Computed values

PBEsol gives Ta5Ru3 (space group Cmmm, #65) (remark: without LO-TO splitting) a highest phonon wavenumber at q = 0 (without LO–TO splitting) of 219 cm^-1.

LAK predicts that Al6N5P (space group P31m, #157) has a m_e* of 0.33 m0.

PET-MAD-S 1.6 (machine-learned potential) gives CaCuZn2 (space group R3m, #160) (remark: without LO-TO splitting) a highest phonon wavenumber at q = 0 (without LO–TO splitting) of 220 cm^-1.

MACE-MPA-0 (machine-learned potential) gives Nb3B4 (space group Immm) (-1.6% biaxial strain in the (100) plane) a total energy per atom referenced to zero strain of 10.78 meV/atom and an average of the two in-plane principal stresses (tension taken as positive) of -10.49 GPa.

r²SCAN predicts that CuHg2GaS4 (space group I-4) has a Hill-averaged shear modulus G_H of 24.08 GPa, a Young's modulus (Voigt–Reuss–Hill average) of 64.83 GPa, a C11 of 91.60 GPa, a C12 of 62.03 GPa and a C13 of 60.07 GPa.

OFR2 gives FeCoNi2 (space group P4/mmm, #123) (-2% biaxial strain in the (001) plane) a total magnetic moment per atom of 1.4 μB per atom.

Stillinger-Weber (force field) gives Zn5S4Se (space group I-4, #82) a K_0 of 79 GPa.

revTPSS gives LaCu4Pd (space group F-43m, #216) (on the lattice of LaPt4Pd) a D(E) averaged from about 0.2 eV below to about 0.2 eV above E_F of 0.708 states/eV per atom.